Calculated properties

Ni_C in beta-silicon carbide (q = +2, Ni relaxed into a vacancy–Ni_i-like complex, phonon–electron scattering omitted, n_def = 1 × 10^20 cm^-3) was studied in HSE06 (partly with r2SCAN force constants) + T-matrix and Boltzmann transport (remark: the same calculation in r2SCAN missed its lab check on dopants that give free carriers; the defect's scattering is probably a little low; may not be converged in the phonon mesh; from a small supercell, whose images affect the defect strongly), where its kL (T = 200 K) equals 238 W/m·K, its kL (T = 400 K) equals 146 W/m·K and its kL (T = 600 K) equals 109 W/m·K.